We ran PBE on the (100) surface of Cd2ZnS3 (I-4m2) (6.1 Å film) and found that its mean NN distance is 2.421 Å, its slab thickness between the outermost nuclei is 4.421 Å and its minimum atomic pair distance r_min is 2.320 Å.
We ran PBEsol on the (100) surface of CdHgTe2 (Pmn21) (film 6.9 angstroms in thickness) and found that its mean NN distance is 2.770 Å, its slab thickness between the outermost nuclei is 4.971 Å and its minimum atomic pair distance r_min is 2.748 Å.
When the (100) surface of yttrium nickel borocarbide (I4/mmm) (film 7.0 angstroms in thickness) is calculated with PBEsol, the mean NN distance is 1.823 Å, the slab thickness between the outermost nuclei is 5.442 Å and the minimum atomic pair distance r_min is 1.458 Å.
We ran PBEsol on the (110) surface of fluorite-type cobalt disilicide (Fm-3m) (film 5.6 angstroms in thickness) and found that its mean NN distance is 2.284 Å, its slab thickness between the outermost nuclei is 3.786 Å and its minimum atomic pair distance r_min is 2.270 Å.
We ran PBE on the (11-20) surface of Hg5Se2Te3 (R3m) (film 9.2 angstroms in thickness) and found that its mean NN distance is 2.707 Å, its slab thickness between the outermost nuclei is 7.733 Å and its minimum atomic pair distance r_min is 2.626 Å.
When the (110) surface of NaCl-type tin telluride (film 6.8 angstroms in thickness) is calculated with r2SCAN, the mean NN distance is 3.097 Å, the slab thickness between the outermost nuclei is 4.300 Å and the minimum atomic pair distance r_min is 3.079 Å.
When the (110) surface of indium antimonide (film 9.4 angstroms in thickness) is calculated with PBE, the mean NN distance is 2.858 Å, the slab thickness between the outermost nuclei is 7.661 Å and the minimum atomic pair distance r_min is 2.846 Å.
We ran PBEsol on the (100) surface of NiCu2 (Immm) (3.7 Å film) and found that its mean NN distance is 2.391 Å, its slab thickness between the outermost nuclei is 2.415 Å and its minimum atomic pair distance r_min is 2.255 Å.
When the (11-20) surface of TiP-type HfAs (P63/mmc) (3.8 Å film) is calculated with PBEsol, the mean NN distance is 2.620 Å, the slab thickness between the outermost nuclei is 2.617 Å and the minimum atomic pair distance r_min is 2.620 Å.
When the (10-10) surface of MgAl (R-3m) (film 9.6 angstroms in thickness) is calculated with PBE, the mean NN distance is 2.868 Å, the slab thickness between the outermost nuclei is 8.408 Å and the minimum atomic pair distance r_min is 2.764 Å.
When the (11-20) surface of magnesium phosphide (P-3m1) (film 12.4 angstroms in thickness) is calculated with PBEsol, the mean NN distance is 2.554 Å, the slab thickness between the outermost nuclei is 10.52 Å and the minimum atomic pair distance r_min is 2.499 Å.
We ran PBE on the (100) surface of R-niobium pentoxide (film 19.4 angstroms in thickness) and found that its mean NN distance is 1.849 Å, its slab thickness between the outermost nuclei is 17.49 Å and its minimum atomic pair distance r_min is 1.758 Å.
When the (110) surface of Pb6S3SeTe2 (P2/m) (3.8 Å film) is calculated with PBE, the mean NN distance is 2.767 Å, the slab thickness between the outermost nuclei is 2.933 Å and the minimum atomic pair distance r_min is 2.572 Å.
When the (001) surface of rock salt yttrium arsenide (film 17.5 angstroms in thickness) is calculated with PBE, the mean NN distance is 2.880 Å, the slab thickness between the outermost nuclei is 14.70 Å and the minimum atomic pair distance r_min is 2.817 Å.
When the (001) surface of MnP-type NiSi (Pnma) (11.2 Å film) is calculated with PBE, the mean NN distance is 2.284 Å, the slab thickness between the outermost nuclei is 9.934 Å and the minimum atomic pair distance r_min is 2.260 Å.
When the (110) surface of Li4BaN2 (I41/amd) (4.1 Å film) is calculated with PBEsol, the mean NN distance is 2.002 Å, the slab thickness between the outermost nuclei is 2.797 Å and the minimum atomic pair distance r_min is 1.814 Å.
When the (311) surface of tungsten (film 6.7 angstroms in thickness) is calculated with PBE, the mean NN distance is 2.578 Å, the slab thickness between the outermost nuclei is 5.848 Å and the minimum atomic pair distance r_min is 2.489 Å.
We ran r2SCAN on the (010) surface of Hf3Zr2N5 (Immm) (film 9.0 angstroms in thickness) and found that its mean NN distance is 2.181 Å, its slab thickness between the outermost nuclei is 6.952 Å and its minimum atomic pair distance r_min is 2.088 Å.
When the (110) surface of gallium arsenide (film 10.0 angstroms in thickness) is calculated with r2SCAN, the mean NN distance is 2.438 Å, the slab thickness between the outermost nuclei is 8.478 Å and the minimum atomic pair distance r_min is 2.419 Å.
We ran PBE on a film, in (110) orientation, of MgTiAgTl (around 10 angstroms thick, outermost thallium swapped out for gallium) and found that its mean NN distance is 2.818 Å, its height difference Δz between the highest and lowest atoms is 7.535 Å and its dNN between a substituted site and the rest of the film is 2.746 Å.
When the (11-20) surface of ThAg2 (P6/mmm) (4.8 Å film) is calculated with r2SCAN, the mean NN distance is 3.078 Å, the slab thickness between the outermost nuclei is 3.088 Å and the minimum atomic pair distance r_min is 3.051 Å.
We ran PBEsol on the (10-10) surface of Sc2AlN3 (P-3m1) (film 10.7 angstroms in thickness) and found that its mean NN distance is 2.022 Å, its slab thickness between the outermost nuclei is 9.404 Å and its minimum atomic pair distance r_min is 1.878 Å.
When the (100) surface of Mo2CSi (Pmn21) (film 7.5 angstroms in thickness) is calculated with r2SCAN, the mean NN distance is 2.123 Å, the slab thickness between the outermost nuclei is 6.172 Å and the minimum atomic pair distance r_min is 1.916 Å.
We ran PBEsol on a film, in (10-10) orientation, of zirconium nitride (around 8 angstroms thick, outermost zirconium swapped out for titanium) and found that its mean NN distance is 2.181 Å, its height difference Δz between the highest and lowest atoms is 6.493 Å and its dNN between a substituted site and the rest of the film is 2.107 Å.
We ran PBE on the (001) surface of beta-FeB (Pnma) (8.0 Å film) and found that its mean NN distance is 1.917 Å, its slab thickness between the outermost nuclei is 7.018 Å and its minimum atomic pair distance r_min is 1.662 Å.
When a film, in (010) orientation, of calcium fluoride (around 8 angstroms thick, outermost fluorine swapped out for chlorine) is calculated with PBE, the mean NN distance is 2.347 Å, the height difference Δz between the highest and lowest atoms is 8.238 Å and the dNN between a substituted site and the rest of the film is 2.578 Å.
When the (100) surface of LaCu2Si2 (I4/mmm) (film 4.1 angstroms in thickness) is calculated with PBEsol, the mean NN distance is 2.467 Å, the slab thickness between the outermost nuclei is 2.115 Å and the minimum atomic pair distance r_min is 2.337 Å.
When the (010) surface of pyrite-type palladium diselenide (film 9.4 angstroms in thickness) is calculated with PBE, the mean NN distance is 2.474 Å, the slab thickness between the outermost nuclei is 7.871 Å and the minimum atomic pair distance r_min is 2.399 Å.
When the (010) surface of FePdNi (Imm2) (film 3.5 angstroms in thickness) is calculated with PBEsol, the mean NN distance is 2.401 Å, the slab thickness between the outermost nuclei is 1.977 Å and the minimum atomic pair distance r_min is 2.347 Å.
When the (11-20) surface of Si2CGe (P3m1) (film 8.6 angstroms in thickness) is calculated with PBEsol, the mean NN distance is 2.056 Å, the slab thickness between the outermost nuclei is 8.586 Å and the minimum atomic pair distance r_min is 1.758 Å.
We ran PBE on the (101) surface of BaNi2P2 (I4/mmm) (film 3.8 angstroms in thickness) and found that its mean NN distance is 2.363 Å, its slab thickness between the outermost nuclei is 2.492 Å and its minimum atomic pair distance r_min is 2.168 Å.
We ran PBE on the (010) surface of CoNiB2 (Amm2) (film 7.3 angstroms in thickness) and found that its mean NN distance is 1.923 Å, its slab thickness between the outermost nuclei is 5.792 Å and its minimum atomic pair distance r_min is 1.734 Å.